HSE06 gives a gold interstitial in diamond cubic silicon in Fd-3m (overall spin moment 0 μB when the defect charge is +1, 1 μB when it is 0) (remark: one charge is never the lowest (negative U)) a transition level above valence band (+1/0) of 0.96 eV and a transition level below conduction band (+1/0) of 0.18 eV. HSE06 predicts that C on O's site next to F on O's site in monoclinic HfO2 in P21/c (in its lowest form at each charge) (remark: its two charges lie on unlike sites or axes; not checked against measurements) has a transition level above valence band (+2/-1) of 2.74 eV, a pressure coefficient of the transition level's height above the valence band (+2/-1) of 9 meV/GPa and a pressure coefficient of the transition level's depth below the conduction band (+2/-1) of -9 meV/GPa. G0W0@r2SCAN + r2SCAN relaxation energies predicts that a substitutional cobalt impurity at the carbon site in 4H-silicon carbide (Wyckoff 2a site, 4-fold coordinated by Si, mean neighbour distance 1.89 Å) (remark: less sure for a partly filled d or f shell; the host's gap may be too narrow; not converged with the cell's size; not checked against measurements) has a transition level above valence band (+2/+1) of 0.57 eV. r2SCAN gives a substitutional molybdenum impurity at the zirconium site in m-zirconia (overall spin moment 1 μB when the defect charge is +1, 2 μB when it is 0) (remark: this method missed its lab check) a transition level above valence band (+1/0) of 2.11 eV and a transition level below conduction band (+1/0) of 2.04 eV. rev-vdW-DF2 predicts that Rh on W's site in free-standing monolayer 2H-WS2 (remark: such values missed their lab check) has a transition level above valence band (0/-1) of 1.31 eV, a transition level below conduction band (0/-1) of 0.56 eV, a transition level relative to the vacuum level (0/-1) of -4.62 eV, a transition level above valence band (-1/-2) of 2.53 eV, a transition level below conduction band (-1/-2) of -0.67 eV and a transition level relative to the vacuum level (-1/-2) of -3.40 eV. HSE06 predicts that V_Mo–V_S divacancy in free-standing monolayer 2H-MoS₂ (remark: such values missed their lab check) has a transition level above valence band (-1/-2) of 2.27 eV, a transition level below conduction band (-1/-2) of -0.04 eV and a transition level relative to the vacuum level (-1/-2) of -4.11 eV. rev-vdW-DF2 predicts that S_Sn point defect in suspended monolayer 1T-SnS₂ (remark: such values missed their lab check) has a transition level above valence band (0/-1) of 1.89 eV, a transition level below conduction band (0/-1) of -0.41 eV, a transition level relative to the vacuum level (0/-1) of -5.05 eV, a transition level above valence band (-1/-2) of 2.28 eV, a transition level below conduction band (-1/-2) of -0.79 eV and a transition level relative to the vacuum level (-1/-2) of -4.67 eV. HSE06 predicts that a substitutional arsenic impurity at the nitrogen site in wurtzite aluminum nitride in P6₃mc (remark: the host's gap may be too narrow) has a transition level above valence band (+1/0) of 1.25 eV and a transition level below conduction band (+1/0) of 4.35 eV. dielectric-dependent range-separated hybrid r2SCAN gives a vacancy of Cl in free-standing monolayer ZrNCl (β) (remark: a shallow level, mostly set by the cell's size; depends on the cell's size; such values missed their lab check) a transition level above valence band (+1/0) of 3.06 eV, a transition level below conduction band (+1/0) of 0.82 eV and a transition level relative to the vacuum level (+1/0) of -4.91 eV. HSE06 predicts that In on W's site in free-standing monolayer 2H-WSe2 (remark: a charge is only barely stable; such values missed their lab check) has a transition level above valence band (+1/0) of 0.05 eV, a transition level below conduction band (+1/0) of 2.03 eV, a transition level relative to the vacuum level (+1/0) of -5.43 eV, a transition level above valence band (-1/-2) of 2.06 eV, a transition level below conduction band (-1/-2) of 0.02 eV and a transition level relative to the vacuum level (-1/-2) of -3.42 eV. DD-RSH-CAM predicts that a substitutional silicon impurity at the tantalum site in orthorhombic tantalum(V) nitride (occupying 8f with 6 N neighbours at an average 2.09 Å) (remark: this method missed its lab check) has a transition level above valence band (+3/-1) of 1.23 eV and a transition level below conduction band (+3/-1) of 1.07 eV. r2SCAN+rVV10 with spin–orbit coupling predicts that Se replacing one Sn atom in isolated 1L puckered SnSe (remark: depends on the cell's size; the same atoms are lower as another defect; one charge is never the lowest in HSE06 (negative U); such values missed their lab check) has a transition level above valence band (0/-1) of 0.27 eV, a transition level below conduction band (0/-1) of 1.03 eV and a transition level relative to the vacuum level (0/-1) of -4.38 eV. r2SCAN gives amorphous indium zinc oxide (1:3 In:Zn) with one O replaced by N (O site with initial bond lengths O–In = 2.08, 2.11, 2.35 Å and O–Zn = 2.15 Å) (remark: a learned potential made the glass; not checked against measurements, and a related check on crystals missed; one site in one model) a transition level above valence band (+1/-1) of 1.33 eV. r2SCAN+rVV10 predicts that Te interstitial within a freestanding 2H-WTe₂ monolayer (remark: such values missed their lab check) has a transition level above valence band (+2/+1) of -0.27 eV, a transition level below conduction band (+2/+1) of 1.45 eV and a transition level relative to the vacuum level (+2/+1) of -5.15 eV. DD-r2SCAN predicts that a substitutional zinc impurity at the silicon site in β-silicon nitride (energetically preferred configuration in each charge state) (remark: not checked against measurements) has a transition level above valence band (0/-1) of 1.22 eV, a pressure coefficient of the transition level's height above the valence band (0/-1) of -2 meV/GPa and a pressure coefficient of the transition level's depth below the conduction band (0/-1) of 16 meV/GPa. Experiment gives InP (F-43m) a defect level above the valence band of 210 meV (for Ge, acceptor, P site). r2SCAN gives a substitutional germanium impurity at the phosphorus site in zinc-blende indium phosphide in F-43m (energetically preferred configuration in each charge state) a transition level above valence band (0/-1) of 0.12 eV, a pressure coefficient of the transition level's height above the valence band (0/-1) of -2 meV/GPa and a pressure coefficient of the transition level's depth below the conduction band (0/-1) of 88 meV/GPa. HSE06 predicts that an oxygen monovacancy in bixbyite indium oxide in Ia-3 (overall spin moment 0 μB when the defect charge is +2, 1 μB when it is +1) has a transition level above valence band (+2/+1) of 2.53 eV and a transition level below conduction band (+2/+1) of 0.08 eV. HISS gives a substitutional technetium impurity at the gallium site in wurtzite gallium nitride in P6₃mc (overall spin moment 2 μB when the defect charge is +2, 1 μB when it is +1) (remark: this method missed its lab check) a transition level above valence band (+2/+1) of 1.68 eV and a transition level below conduction band (+2/+1) of 2.38 eV. r2SCAN+rVV10 predicts that Sn substituting for S in freestanding pentagonal-structured monolayer PdS₂ (remark: the carrier is lower when delocalised; such values missed their lab check) has a transition level above valence band (+1/0) of -0.62 eV, a transition level below conduction band (+1/0) of 2.06 eV and a transition level relative to the vacuum level (+1/0) of -6.38 eV. r2SCAN+rVV10 predicts that Zn_Sn point defect in suspended monolayer 1T-SnSe₂ (remark: depends on the cell's size; the same atoms are lower as another defect; such values missed their lab check) has a transition level above valence band (+1/0) of 0.57 eV, a transition level below conduction band (+1/0) of 0.53 eV and a transition level relative to the vacuum level (+1/0) of -5.77 eV. HSE06 + a hydrogenic model with r2SCAN's band mass predicts that a sodium interstitial in alpha-gallium oxide (remark: a lower state may be missing; the host's gap may be too narrow; this method missed its lab check) has a transition level above valence band (+1/0) of 4.62 eV and a transition level below conduction band (+1/0) of 0.02 eV. r2SCAN gives the germanium-vacancy pair (Ge(C)–V(C)) in cubic diamond (carbon) (energetically preferred configuration in each charge state) a transition level above valence band (0/-1) of 1.53 eV, a pressure coefficient of the transition level's height above the valence band (0/-1) of 1 meV/GPa and a pressure coefficient of the transition level's depth below the conduction band (0/-1) of 4 meV/GPa. DD-RSH-CAM + a hydrogenic model with r2SCAN's band mass gives a sodium interstitial in InAl₇N₈ in Cm (alloy with ordered site occupancies) (remark: a lower state may be missing; this method missed its lab check) a transition level above valence band (+1/0) of 5.17 eV and a transition level below conduction band (+1/0) of 0.05 eV. HSE06 gives Fe on Mg's site in MgO in Fm-3m (in its lowest form at each charge) (remark: not checked against measurements) a transition level above valence band (0/-1) of 6.00 eV, a pressure coefficient of the transition level's height above the valence band (0/-1) of 19 meV/GPa and a pressure coefficient of the transition level's depth below the conduction band (0/-1) of 45 meV/GPa.